GaAlN2 (space group I-42d), (110) surface; DFT (r2SCAN) (remark: on (110), next to Al and N); r²SCAN co-adsorption energy of adjacent H2 fragments -1.37 eV
PrYMg4 (space group F-43m), (111) surface; DFT (r2SCAN) (remark: on the Pr side of (111), nearest to Mg); r²SCAN co-adsorption energy of adjacent H2 fragments -1.30 eV
Fe5GeB2(001) surface (space group I4/mcm); DFT (r2SCAN) (remark: on (001), next to Fe); r²SCAN co-adsorption energy of adjacent H2 fragments -0.19 eV
HfZrW4(311) surface (space group F-43m); DFT (r2SCAN) (remark: on the second side of (311), next to W and Zr); r²SCAN co-adsorption energy of adjacent H2 fragments -1.78 eV
AgCuHgGeTe4 (space group I-4), (110) surface; DFT (r2SCAN) (remark: on (110), next to Cu, Hg and Te); r²SCAN co-adsorption energy of adjacent H2 fragments 0.50 eV
PbY4Te3(100) surface (space group I4/mmm); DFT (r2SCAN) (remark: on (100), next to Y); r²SCAN co-adsorption energy of adjacent H2 fragments 0.43 eV
stannite Cu2BeSnS4(001) surface; DFT (r2SCAN) (remark: on (001), next to Cu and S); r²SCAN co-adsorption energy of adjacent H2 fragments 1.52 eV
Ni3ZnB2(001) surface (space group C2/m); DFT (r2SCAN) (remark: on (001), next to Ni and Zn); r²SCAN co-adsorption energy of adjacent H2 fragments -0.18 eV
Y2Ir3Ge5(101) surface (space group Ibam); DFT (r2SCAN) (remark: on (101), next to Ir); r²SCAN co-adsorption energy of adjacent H2 fragments -0.59 eV
Ta2Si(101) surface (space group I4/mcm); DFT (r2SCAN) (remark: on (101), nearest to Si and Ta); r²SCAN co-adsorption energy of adjacent H2 fragments -1.01 eV